Computed values

At the r2SCAN level, SiTeS [P-1, No. 2] shows a net moment of 0.0 μB per atom.
At the r2SCAN level, Y2AuSe [R-3m, No. 166] shows a net moment of 0.0 μB per atom.
At the r2SCAN level, BaTb2Se4 [Pnma, No. 62] (remark: 4f moments left out) shows a net moment of 0.0 μB per atom.
At the r2SCAN level, Nb4NiGe [I422, No. 97] shows a net moment of 0.0 μB per atom.
According to r2SCAN, Lu2Si2O7 (lutetium pyrosilicate) [P43212, No. 96] has a net moment of 0.0 μB per atom.
At the r2SCAN level, Sc7Ru2Te2 [Imm2, No. 44] (remark: the magnetic order is undecided) shows a net moment of 0.0 μB per atom.
According to r²SCAN+rVV10, CdGaSbS [R3m] has a net moment of 0.0 μB per atom.
According to r²SCAN+rVV10, YSc3S6 [P21/m] has a net moment of 0.0 μB per atom.
According to r2SCAN, Sr6BiAl(BO3)6 [R-3, No. 148] has a net moment of 0.0 μB per atom.
At the HSE06 level, YNbO2(SeO3)2 [P21/c, No. 14] shows a net moment of 0.0 μB per atom.
At the r2SCAN level, Ti3Sn2O10 [P-421m, No. 113] shows a net moment of 0.0 μB per atom.
At the r2SCAN level, LiMg3Pb2 [Pn-3m, No. 224] shows a net moment of 0.0 μB per atom.